L12 Pt3Ti, beryllium dopant on a platinum site (BePt), substituted fraction x = 1/24 | HSE06 hybrid DFT | near-Fermi-level density of states (DOS, window half-width ≈ 0.4 eV): 0.563 states/eV per atom
Ag4MoWO8 (F-43m) | MS2 (remark: doubtful: it includes the strain energy of another functional's geometry) | E_form: -1.17 eV per atom